Pt<sub>3</sub>Bi<sub>4</sub> (C2/m, monoclinic) / DFT-r2SCAN / elastic constant (C46): 4.5 GPa
CeP<sub>5</sub> (P2<sub>1</sub>/m, monoclinic) / DFT-r2SCAN / elastic constant (C44): 26.0 GPa / elastic constant (C55): 29.0 GPa / elastic constant (C66): 33.7 GPa / elastic constant (C15): -36.1 GPa / elastic constant (C25): -10.5 GPa / elastic constant (C35): -20.8 GPa
orthorhombic CrIn2O8Te (Cmmm) / DFT-r2SCAN / elastic constant (C11): 464 GPa / elastic constant (C12): 40.2 GPa / elastic constant (C13): 165 GPa / elastic constant (C22): 293 GPa / elastic constant (C23): 101 GPa / elastic constant (C33): 397 GPa
Cs<sub>2</sub>MoO<sub>2</sub>S<sub>2</sub> (P2<sub>1</sub>/c, monoclinic) / r2SCAN+rVV10 / elastic constant (C46): -0.7 GPa
RhPd<sub>2</sub>Zn<sub>5</sub> (I4/mmm, tetragonal) / DFT-r2SCAN / elastic constant (C11): 202 GPa / elastic constant (C12): 138 GPa / elastic constant (C13): 126 GPa / elastic constant (C33): 190 GPa / elastic constant (C44): 76.5 GPa / elastic constant (C66): 94.0 GPa
MnCrTi(PO4)3 (R3c) / r2SCAN+U / elastic constant (C11): 250 GPa / elastic constant (C12): 112 GPa / elastic constant (C13): 95.9 GPa / elastic constant (C33): 217 GPa / elastic constant (C44): 64.4 GPa / elastic constant (C14): -3.6 GPa
ReTeS (F-43m, cubic) / DFT-r2SCAN / elastic constant (C11): 135 GPa / elastic constant (C12): 53.1 GPa / elastic constant (C44): 54.7 GPa
lead disulfide (PbS<sub>2</sub>) (I4/mcm, tetragonal) / DFT-r2SCAN / elastic constant (C11): 82.4 GPa / elastic constant (C12): 59.7 GPa / elastic constant (C13): 37.5 GPa / elastic constant (C33): 86.3 GPa / elastic constant (C44): 26.1 GPa / elastic constant (C66): 43.0 GPa
C<sub>11</sub>H<sub>12</sub>O<sub>6</sub> (P-1, triclinic) / r2SCAN+rVV10 / elastic constant (C24): -0.6 GPa / elastic constant (C25): 0.2 GPa / elastic constant (C26): 1.5 GPa / elastic constant (C34): 5.7 GPa / elastic constant (C35): -2.5 GPa / elastic constant (C36): -1.3 GPa
SrPt(PO4)2 (C2/m) / DFT-r2SCAN / elastic constant (C44): 53.8 GPa / elastic constant (C55): 44.3 GPa / elastic constant (C66): 40.6 GPa / elastic constant (C15): -13.2 GPa / elastic constant (C25): -21.1 GPa / elastic constant (C35): -20.3 GPa
La<sub>2</sub>Sc<sub>2</sub>Si<sub>2</sub>O (I4/mmm, tetragonal) / DFT-r2SCAN / elastic constant (C11): 172 GPa / elastic constant (C12): 64.2 GPa / elastic constant (C13): 40.0 GPa / elastic constant (C33): 125 GPa / elastic constant (C44): 46.7 GPa / elastic constant (C66): 87.6 GPa
Ni<sub>5</sub>Cu<sub>6</sub> (C2/m, monoclinic) / DFT-r2SCAN / elastic constant (C46): -0.1 GPa
CsB5O6(OH)4·2H2O (C2/c) / r2SCAN+rVV10 / elastic constant (C46): -2.1 GPa
GdPdIn (P-62m, hexagonal) / DFT-r2SCAN / elastic constant (C11): 134 GPa / elastic constant (C12): 68.9 GPa / elastic constant (C13): 80.7 GPa / elastic constant (C33): 107 GPa / elastic constant (C44): 49.4 GPa
Pd<sub>8</sub>InTe<sub>2</sub> (C2/m, monoclinic) / DFT-r2SCAN / elastic constant (C44): 47.9 GPa / elastic constant (C55): 21.0 GPa / elastic constant (C66): 40.1 GPa / elastic constant (C15): -2.9 GPa / elastic constant (C25): 2.4 GPa / elastic constant (C35): 15.3 GPa
barium chlorate (Ba(ClO<sub>3</sub>)<sub>2</sub>) (Fdd2, orthorhombic) / DFT-r2SCAN / elastic constant (C11): 48.6 GPa / elastic constant (C12): 22.2 GPa / elastic constant (C13): 24.6 GPa / elastic constant (C22): 61.9 GPa / elastic constant (C23): 26.0 GPa / elastic constant (C33): 37.7 GPa